First-principles data

When the In_Hf–Vac_O complex in monoclinic HfO₂ (#14) (O site, CN = 3 (Hf), d_avg = 2.08 Å, M = 0 μB (q = +1), 1 μB (q = 0)) is calculated with DD-r²SCAN (remark: one charge is never the lowest (negative U); such barriers missed their lab check, and real ones can be far lower), the classical barrier for electron capture at charge state +1 (configuration-coordinate diagram) is 0.20 eV and the nonradiative electron capture barrier in the Marcus approximation, charge state +1 before capture is 0.14 eV. When an F atom (bonded to W; F-W 1.88 Å) of intact adsorbed WF6 on bare NiAl(110) (coverage 1.08 per nm²) is calculated with r²SCAN+rVV10 (remark: partly dissociated, with a bond stretched by over 18%; may be in another magnetic state; at best metastable, as a reacted form is lower), the height above the topmost non-hydrogen atom of the adsorbate-free surface is 3.7 Å. We ran transition-state theory on rev-vdW-DF2//r²SCAN+rVV10 on the reaction N-H* + Ru(EtCp)2 → N-Ru(EtCp)* + EtCpH (Ru(EtCp)2 = bis(ethylcyclopentadienyl)ruthenium) at a full inhibitor layer of benzoic acid (bound by PhCOOH + NH2* → C7H5O2* + NH3; 4.3 per nm²) on amorphous Si3N4 with 4.3 NH2 and 4.3 NH per nm² (1.16 nm² cell, gas at 10 Pa) (remark: not checked against measurements; from a constrained structure, not a true saddle; its edge-sharing tetrahedra may be unusually reactive; one patch of a glass that a learned potential made; the final products' energy is unknown; the slab has a lower form; with estimated vibrations) and found that its log₁₀ of the net reaction rate per surface site (s⁻¹) at 150 °C, side reactions ignored is -112.7, its log₁₀ of the net reaction rate per surface site (s⁻¹) at 250 °C, side reactions ignored is -91.5 and its log₁₀ of the net reaction rate per surface site (s⁻¹) at 350 °C, side reactions ignored is -77.0. We ran harmonic transition-state theory on rev-vdW-DF2 on the H-transfer step from adsorbed SiH₂Cl₂ to the Ru(0001) surface, SiH₂Cl₂* → SiHCl₂* + H* (remark: this method missed its lab check on barriers; it probably has a faster way to split; no saddle, as the path falls straight to the products; a reactant or product has no intact minimum) and found that its log10(k_rev/s⁻¹) at 300 °C, per site at unit coverages is -10.3. We ran optB88-vdW//rev-vdW-DF2 on the reaction Al(CH3)(Cp)* → Al(CH3)* + (Cp)* on Al-terminated Al3Ta(110) (remark: this method puts whole depositions too far uphill) and found that its reaction energy relative to isolated adsorbed species, without coadsorbate interactions is 0.11 eV. When EtOH adsorbed on Si0.5Ge0.5(100), with OH on each dimer's Si and H on its Ge, on alternate sides of the row (coverage 0.82 per nm², intact) is calculated with r²SCAN+rVV10 (remark: one random arrangement of the alloy), the shortest H···O hydrogen-bond distance (surface O-H donor) is 1.73 Å and the largest O-H bond length change upon adsorption is 0.010 Å. When the elementary step WO₂Cl₂* + * → WOCl₂* + O* on tetragonal WSi₂(112) with Si termination is calculated with harmonic transition-state theory on optB88-vdW//rev-vdW-DF2 (remark: the same calculation in rev-vdW-DF2 missed its lab check on barriers; the surface itself rearranges; an earlier saddle may be higher; it probably has a faster way to split), the log10(k_rev/s⁻¹) at 300 °C, per site at unit coverages is 6.3. When a free-standing [111] nanowire (d = 0.47 nm) of Mo (#229) (3 atoms per period) is calculated with r2SCAN meta-GGA, the proportion of bulk bonds up to 3.28 Å long missing from the unrelaxed as-cut structure is 57 % and the fraction of undercoordinated atoms in the ideal bulk-cut structure is 100 %. When Ga–As bond oxidation in Ga(OH)₂(H₂O)-AsH₂ (GaAs cluster model) by aqueous H₂O₂ (3 additional explicit water molecules, 1 M etchant, stepwise oxidation) is calculated with PBE0-D3(BJ)/SMD//B3LYP-D4 (remark: this method missed its lab check; includes the metal's uptake of water; the metal may hold too few waters), the ΔGPC relative to isolated reactants (T = 25 °C) is -307.4 kJ/mol. When an O atom (neighbours Ga at 1.88 Å (which has 5 O), Zn at 2.08 Å (4 O), In at 2.12 Å (5 O), Zn at 2.44 Å (5 O)) in amorphous InGaZnO4 (defect-free, quenched sample 7) is calculated with LAK ΔSCF on r²SCAN geometries (remark: not checked against measurements; a learned potential made the glass), the O 1s core-level shift (CLS) from the mean O binding energy in the pristine film is -0.39 eV. We ran ωB97M-V//ωB97X-D3(BJ) on the product complex of the gas-phase ligand exchange Al(CH3)2Cl + AlH3 → AlH(CH3)Cl + AlH2(CH3) (singlet) (remark: not checked against measurements) and found that its relative enthalpy ΔH at 298 K (isolated reactants taken as zero) is -125.8 kJ/mol. When Nb on Si's site in diamond cubic Si (Fd-3m) (charge 0, spin 1/2, about D2d symmetry, nucleus: Nb with 4 Si at 2.51 to 2.52 Å, part of the defect and with the most spin) is calculated with r²SCAN on HSE06 geometries (remark: not checked against measurements), the ⁹³Nb quadrupole coupling constant e²Qq/h is -34.1 MHz.